Simulation summary

When a (100)-oriented Hf4ZrC2N3 surface in C2/m (thickness t = 18.6 Å) is calculated with r2SCAN, the DOS within ~0.2 eV of E_F is 0.221 states/eV per atom.
When a (100)-oriented Co8Pt3 surface in C2/m (thickness t = 7.8 Å) is calculated with r2SCAN+rVV10, the DOS within ~0.2 eV of E_F is 0.758 states/eV per atom, the spin polarisation in the vicinity of the Fermi level is -66.68 % and the largest on-site spin moment is 2.195 μ_B.
When a (100)-oriented ZrSi2-type HfGe2 surface (thickness t = 7.6 Å) is calculated with HSE06, the DOS within ~0.2 eV of E_F is 0.526 states/eV per atom.
When HfCoSi in P4/nmm is calculated with HISS, the DOS within ~0.2 eV of E_F is 0.468 states/eV per atom.
When HoTlSe2 in R-3m is calculated with PBEsol, the DOS within ~0.2 eV of E_F is 1.659 states/eV per atom, the average Fermi velocity is 0.394 10⁵ m/s, the spin polarisation in the vicinity of the Fermi level is -95.04 % and the largest on-site spin moment is 3.746 μ_B.
We ran r2SCAN+SOC on a (010)-oriented Sc3Ta2NbC6 surface in C2/m (thickness t = 9.5 Å) and found that its DOS within ~0.2 eV of E_F is 0.168 states/eV per atom.
When MnFe4 in I4/mmm is calculated with LDA, the DOS within ~0.2 eV of E_F is 1.173 states/eV per atom, the spin polarisation in the vicinity of the Fermi level is 39.26 % and the largest on-site spin moment is 2.132 μ_B.
We ran r2SCAN on a (010)-oriented CeRuSn surface in C2/m (thickness t = 9.5 Å) and found that its DOS within ~0.2 eV of E_F is 0.973 states/eV per atom.